First-principles data

[HSE06 hybrid DFT] Mg₂NbPd₃ (space group P4/mmm), +1% biaxial strain in the (100) plane: volume = 16 Å³ per atom
[PBEsol+D3] Li₄OBr₂ (space group I4/mmm), +2.25% uniaxial strain along [110]: volume = 15 Å³ per atom
[HSEsol] LuZr₄ (space group I4/m): volume = 24 Å³ per atom
[bond-order (force field)] Cd₂TeSe (space group P4̄m2): volume = 31 Å³ per atom